Computed values

Calculations on orthorhombic ordered W$_{0.5}$Mo$_{0.5}$ (#65) with DFT (LDA) (remark: doubtful: it includes the strain energy of another functional's geometry) yield an energy difference ΔE with respect to the Imma phase of 3.88 meV per atom.
Calculations on SrMn4As6 (P-1) with DFT-PBE yield a highest spin moment of any atom of 2.850 μB.
Calculations on ReNbTe4 (P3m1) (at 1.5 GPa) with rev-vdW-DF2 yield a volume change of -3.807 %.
Calculations on rhombohedral Hf$_4$TiC$_2$N$_3$ (#160) (+1.5% uniaxial strain along [0001]) with PET-MAD-S 1.6 (machine-learned potential) yield a volume per atom of 11.7 Å3/atom.